DFT results

Formula, Case, Theory, Remark, Desorption energy of the etching product [eV]
α-AlF3(01-12) at the hexacoordinated surface site, "reaction Al(HCOO)2* + F* → Al vacancy + AlF(HCOO)2(g) at a top Al atom (originally bonded to 6 F), surface unit cell of 1.92 nm²", rev-vdW-DF2//r²SCAN+rVV10, not checked against measurements; a state may be metastable, 5.80